According to DFT-r2SCAN, the (010) surface of Hf₂TiMoC₄ [C2/m] (d_slab = 6.3 Å) has a density of states within about 0.2 eV of the Fermi level of 0.369 states/eV per atom.
According to DFT-PBE, the (111) surface of Cu (d_slab = 8.2 Å) has a density of states within about 0.2 eV of the Fermi level of 0.343 states/eV per atom.
At the DFT-PBE level, RuPdGe₂ [P2₁] (remark: doubtful) shows a density of states within about 0.2 eV of the Fermi level of 0.194 states/eV per atom.
According to DFT-PBEsol, α-Ti has a density of states within about 0.2 eV of the Fermi level of 1.065 states/eV per atom and a mean Fermi velocity of 2.757 10⁵ m/s.